Q: What does DFT (PBEsol) give for RbCuS (P63/mmc) (remark: without LO-TO splitting)?
A: The highest Γ-point phonon frequency is 253 cm-1.

Task: estimate the DFT (PBEsol) result for tetragonal Ti2InAl (P4/mmm, #123) (remark: without LO-TO splitting).
Answer: highest Γ-point phonon frequency 326 cm-1